Simulation summary

We ran r²SCAN+rVV10 on InCr2Te4 (Fd-3m) and found that its shear modulus G is 16.6 GPa, its modulus of elasticity is 45.1 GPa, its Poisson ratio (ν) is 0.36, its theoretical density is 5.99 g/cm^3, its bulk modulus B is 52.8 GPa and its universal anisotropy is 1.7.
When Sr$_2$AgAuBi$_2$ (P$\bar{6}$m2, no. 187) is calculated with r²SCAN+rVV10, the shear modulus G is 26.0 GPa, the modulus of elasticity is 65.5 GPa, the Poisson ratio (ν) is 0.26, the theoretical density is 8.45 g/cm^3, the bulk modulus B is 41.1 GPa and the universal anisotropy is 0.48.
When Sr$_2$CaBN$_3$ (P4/mmm, no. 123) is calculated with r2SCAN, the shear modulus G is 27.2 GPa, the modulus of elasticity is 73.0 GPa, the Poisson ratio (ν) is 0.34, the theoretical density is 3.85 g/cm^3, the bulk modulus B is 75.2 GPa and the universal anisotropy is 3.1.
When V$_2$Rh$_9$Pt (P4/mmm, no. 123) is calculated with r2SCAN, the shear modulus G is 153 GPa, the modulus of elasticity is 387 GPa, the Poisson ratio (ν) is 0.27, the theoretical density is 12.4 g/cm^3, the bulk modulus B is 276 GPa and the universal anisotropy is 0.39.
When cubic spinel CdCr$_2$O$_4$ is calculated with r²SCAN+U, the shear modulus G is 59.7 GPa, the modulus of elasticity is 162 GPa, the Poisson ratio (ν) is 0.35, the theoretical density is 5.81 g/cm^3, the bulk modulus B is 186 GPa and the universal anisotropy is 0.87. When it is measured, the density is 5.79 g/cm³ (cubic, 290 K).
When Hf$_2$Si (P6$_3$/mmc, no. 194) is calculated with r2SCAN, the shear modulus G is 72.0 GPa, the modulus of elasticity is 184 GPa, the Poisson ratio (ν) is 0.28, the theoretical density is 11.7 g/cm^3, the bulk modulus B is 139 GPa and the universal anisotropy is 0.20. As measured, Hf2Si (tetragonal, I4/mcm) has a density of 11.7 g/cm³ (calculated from lattice constants).
We ran r2SCAN on La2Mg3Ni2In (Cm) and found that its shear modulus G is 30.0 GPa, its modulus of elasticity is 76.8 GPa, its Poisson ratio (ν) is 0.28, its theoretical density is 5.46 g/cm^3, its bulk modulus B is 58.1 GPa and its universal anisotropy is 1.1.
When C$_{12}$H$_{12}$CdCl$_2$N$_2$O$_2$ (P$\bar{1}$, no. 2) is calculated with r²SCAN+rVV10, the shear modulus G is 12.9 GPa, the modulus of elasticity is 32.7 GPa, the Poisson ratio (ν) is 0.27, the theoretical density is 2.24 g/cm^3, the bulk modulus B is 21.4 GPa and the universal anisotropy is 2.6.